Simulation summary

compound  symmetry  case  functional  remark  surface formation energy [J/m²]
MoAgAsS  P63mc  (10-12) surface  r2SCAN meta-GGA  may be polar  1.2
tetragonal Cs2SrAu2Bi2  I4_1/amd  (116) face  r²SCAN+rVV10  -  0.4
antifluorite dirhodium phosphide  -  (100) face  DFT (PBEsol)  -  2.2
orthorhombic Hf2Co2H  Cmce  (010) face  DFT (PBEsol)  -  1.5
GdCuCr4S8  F-43m  (210) surface  r2SCAN meta-GGA  may be polar  0.7
orthorhombic strontium diiodide (SrI2)  Pbca  (100) face  r2SCAN meta-GGA  -  0.2
hexagonal Li2VMo3N6  P6_322  (10-12) face  r2SCAN meta-GGA  -  2.6
cubic Co2TiSi  Fm-3m  (111) face  r2SCAN meta-GGA  -  2.8
cubic Mn3AlB  Pm-3m  (310) face  r2SCAN meta-GGA  -  1.9
orthorhombic Zr10CoPd10Pb9Bi  Pmm2  (011) face  r2SCAN meta-GGA  -  1.5
monoclinic Mn2WF7  C2  (110) face  r²SCAN+U  may be polar  0.6
tetragonal GaTiTaO6  P4_2nm  (110) face  r2SCAN meta-GGA  -  0.8